Calculated properties

| compound | symmetry | method | average QTAIM atomic volume of Hf [Å3] | average QTAIM atomic volume of Ti [Å3] | average QTAIM atomic volume of In [Å3] |
|---|---|---|---|---|---|
| ordered Hf1.5Ti1.5In | Immm | DFT (r2SCAN) | 22.1 | 15.3 | 25.1 |